Calculations on gold-site silver in monoclinic Bi2Au2NaK3 [Pm] (25% Ag doping) with HSE yield a calculated widest DOS gap near the Fermi level EF of 1.109 eV and a calculated ε(lowest unoccupied) − ε(highest occupied) of 1.109 eV.
Calculations on monoclinic RuFe2CrTa2 [C2/m] with DFT-LDA (remark: doubtful: it includes the strain energy of another functional's geometry) yield an energy of mixing ΔE_mix (reference states: Ta2CrFe3 and Ta2CrRu3, both in space group R-3m) of 5.247 meV per atom.
With r2SCANh, we obtain for neutral interstitial boron in orthorhombic IrWHf2O8 [Cmmm] (24-atom supercell) (remark: doubtful) a net spin magnetic moment per cell of 1 Bohr magnetons and a maximum spin magnetic moment on a single atom of 0.233 Bohr magnetons.
With vdW-DF-cx, we obtain for a (110)-oriented slab of AgFeZr4 (roughly 9 Å in thickness, outermost Zr sites occupied by Ti) an electron work function of 2.72 eV.